{"formula": "Al", "sg": "Fm-3m", "case": "in hydrostatic tension", "xc": "DFT (PBEsol)", "hydrostatic tensile stress at a mean linear strain of 12% [GPa]": 12.4, "hydrostatic tensile stress at a mean linear strain of 14% [GPa]": 12.6, "hydrostatic tensile stress at a mean linear strain of 16% [GPa]": 12.5, "hydrostatic tensile stress at a mean linear strain of 18% [GPa]": 12.4, "hydrostatic tensile stress at a mean linear strain of 20% [GPa]": 12.1}